Computed values

According to HISS, the V_Hf–H_i center in m-hafnia (N↑ − N↓ equivalent to 0 μB at q = -1 and 1 μB at q = -2, higher-lying local minimum at q = -2) (remark: a lower electronic state was found; one charge is never the lowest (negative U); such values missed their lab check) has a lattice relaxation energy in charge state -1, starting from the relaxed structure of charge state -2 of 3.88 eV.

According to DFT-r2SCAN, Al on Zr's site in HfZrO4 (space group Pc) (net spin 2 μB at charge +1 and 1 μB at charge 0) (remark: the same atoms are lower as another defect; one charge would lose its carrier to a band; from an extrapolated curve; such values missed their lab check) has a lattice relaxation energy in charge state +1, starting from the relaxed structure of charge state 0 of 0.76 eV and a Huang–Rhys factor on the q = +1 potential energy surface, starting from the q = 0 structure of 25.

At the DD-r2SCAN level, the V_Si–O_i center in 4H-silicon carbide (at the k site of the Si sublattice, magnetization 1 μB (charge state -1) and 0 μB (charge state -2), metastable geometry in charge state -1) (remark: the same atoms are lower as another defect; such values missed their lab check) shows a lattice relaxation energy in charge state -1, starting from the relaxed structure of charge state -2 of 0.42 eV, a Huang–Rhys factor on the q = -1 potential energy surface, starting from the q = -2 structure of 5.6, an effective vibrational energy ħΩ of the charge -1 state along the -1/-2 configuration coordinate of 68 meV, a lattice relaxation energy in charge state -2, starting from the relaxed structure of charge state -1 of 0.41 eV, a Huang–Rhys factor on the q = -2 potential energy surface, starting from the q = -1 structure of 5.4 and an effective vibrational energy ħΩ of the charge -2 state along the -1/-2 configuration coordinate of 68 meV.

At the DFT-HSE06 level, the point defect V_Ti in anatase titanium dioxide (N↑ − N↓ equivalent to 1 μB at q = -1 and 0 μB at q = -2, higher-lying local minimum at q = -1) (remark: one charge is never the lowest (negative U); such values missed their lab check) shows a lattice relaxation energy in charge state -1, starting from the relaxed structure of charge state -2 of 1.67 eV, a Huang–Rhys factor on the q = -1 potential energy surface, starting from the q = -2 structure of 53, an effective vibrational energy ħΩ of the charge -1 state along the -1/-2 configuration coordinate of 28 meV, a lattice relaxation energy in charge state -2, starting from the relaxed structure of charge state -1 of 1.93 eV, a Huang–Rhys factor on the q = -2 potential energy surface, starting from the q = -1 structure of 36 and an effective vibrational energy ħΩ of the charge -2 state along the -1/-2 configuration coordinate of 50 meV.

According to HISS, the Bi_Si–Sb_Si center in silicon (total magnetic moment 0 μB for q = +2 and 1 μB for q = +1) (remark: the pair isn't bound at some charges; such values missed their lab check) has a lattice relaxation energy in charge state +2, starting from the relaxed structure of charge state +1 of 0.04 eV, a Huang–Rhys factor on the q = +2 potential energy surface, starting from the q = +1 structure of 2.7, an effective vibrational energy ħΩ of the charge +2 state along the +2/+1 configuration coordinate of 15 meV, a lattice relaxation energy in charge state +1, starting from the relaxed structure of charge state +2 of 0.03 eV, a Huang–Rhys factor on the q = +1 potential energy surface, starting from the q = +2 structure of 2.4 and an effective vibrational energy ħΩ of the charge +1 state along the +2/+1 configuration coordinate of 13 meV.

At the DFT-HSE06 level, Os on Ga's site in β-Ga2O3 (space group C2/m) (on the Ga site with 6 O neighbours at a mean 2.00 Å, net spin 2 μB at charge +1 and 1 μB at charge 0) (remark: such values missed their lab check) shows a lattice relaxation energy in charge state +1, starting from the relaxed structure of charge state 0 of 0.81 eV, a Huang–Rhys factor on the q = +1 potential energy surface, starting from the q = 0 structure of 14, an effective vibrational energy ħΩ of the charge +1 state along the +1/0 configuration coordinate of 53 meV, a lattice relaxation energy in charge state 0, starting from the relaxed structure of charge state +1 of 0.80 eV, a Huang–Rhys factor on the q = 0 potential energy surface, starting from the q = +1 structure of 13 and an effective vibrational energy ħΩ of the charge 0 state along the +1/0 configuration coordinate of 51 meV.

According to HISS, the point defect Sb_Y in cubic yttria (space group No. 206) (6-fold O-coordinated Y site, mean distance 2.28 Å, total magnetic moment 0 μB for q = 0 and 1 μB for q = -1, metastable configuration for q = 0) (remark: one charge is never the lowest (negative U); such values missed their lab check) has a lattice relaxation energy in charge state 0, starting from the relaxed structure of charge state -1 of 2.07 eV.

According to DD-r2SCAN, N on O's site in HfSiO4 (space group I41/amd) (net spin 0 μB at charge +5 and 1 μB at charge +4, in a metastable form at charge +4) (remark: it has rearranged away from the named sites; the same atoms are lower as another defect; a lower electronic state was found; an unsure charge correction; such values missed their lab check) has a lattice relaxation energy in charge state +5, starting from the relaxed structure of charge state +4 of 3.79 eV and a lattice relaxation energy in charge state +4, starting from the relaxed structure of charge state +5 of 0.58 eV.

According to DD-r2SCAN, Zn on Ga's site next to a vacancy of Ga in zinc-blende GaAs (space group F-43m) (net spin 0 μB at charge -2 and 1 μB at charge -3) (remark: the same atoms are lower as another defect; the spin is unsure; a lower electronic state was found; the pair isn't bound at some charges; such values missed their lab check) has a lattice relaxation energy in charge state -2, starting from the relaxed structure of charge state -3 of 0.07 eV and a lattice relaxation energy in charge state -3, starting from the relaxed structure of charge state -2 of 0.92 eV.

According to DFT-r2SCAN, the point defect W_i in α-aluminum oxide (total magnetic moment 0 μB for q = +4 and 1 μB for q = +3) (remark: the same atoms are lower as another defect; one charge is never the lowest (negative U); the spin is unsure; it has rearranged away from the named sites; such values missed their lab check) has a lattice relaxation energy in charge state +4, starting from the relaxed structure of charge state +3 of 1.12 eV, a Huang–Rhys factor on the q = +4 potential energy surface, starting from the q = +3 structure of 19, an effective vibrational energy ħΩ of the charge +4 state along the +4/+3 configuration coordinate of 46 meV, a lattice relaxation energy in charge state +3, starting from the relaxed structure of charge state +4 of 1.13 eV, a Huang–Rhys factor on the q = +3 potential energy surface, starting from the q = +4 structure of 19 and an effective vibrational energy ħΩ of the charge +3 state along the +4/+3 configuration coordinate of 47 meV.

At the DFT-HSE06 level, a vanadium substitutional on Sn in rutile tin dioxide (space group No. 136) (total magnetic moment 1 μB for q = +2 and 0 μB for q = +1) (remark: from an extrapolated curve; such values missed their lab check) shows a lattice relaxation energy in charge state +2, starting from the relaxed structure of charge state +1 of 1.25 eV and a Huang–Rhys factor on the q = +2 potential energy surface, starting from the q = +1 structure of 40.

According to HISS, the V_Al–V_N center in aluminum nitride (N↑ − N↓ equivalent to 1 μB at q = +1 and 0 μB at q = 0, higher-lying local minimum at q = 0) (remark: such values missed their lab check) has a lattice relaxation energy in charge state +1, starting from the relaxed structure of charge state 0 of 0.88 eV, a Huang–Rhys factor on the q = +1 potential energy surface, starting from the q = 0 structure of 13, an effective vibrational energy ħΩ of the charge +1 state along the +1/0 configuration coordinate of 60 meV, a lattice relaxation energy in charge state 0, starting from the relaxed structure of charge state +1 of 0.92 eV, a Huang–Rhys factor on the q = 0 potential energy surface, starting from the q = +1 structure of 13 and an effective vibrational energy ħΩ of the charge 0 state along the +1/0 configuration coordinate of 64 meV.

According to DFT-HSE06, the B_Si–C_N center in beta-silicon nitride (space group No. 176) (N site in a shell of 3 Si, mean radius 1.73 Å, charge states +2 and +1 with net moments of 0 μB and 1 μB respectively) (remark: such values missed their lab check) has a lattice relaxation energy in charge state +2, starting from the relaxed structure of charge state +1 of 0.93 eV, a Huang–Rhys factor on the q = +2 potential energy surface, starting from the q = +1 structure of 25, an effective vibrational energy ħΩ of the charge +2 state along the +2/+1 configuration coordinate of 31 meV, a lattice relaxation energy in charge state +1, starting from the relaxed structure of charge state +2 of 2.10 eV, a Huang–Rhys factor on the q = +1 potential energy surface, starting from the q = +2 structure of 35 and an effective vibrational energy ħΩ of the charge +1 state along the +2/+1 configuration coordinate of 57 meV.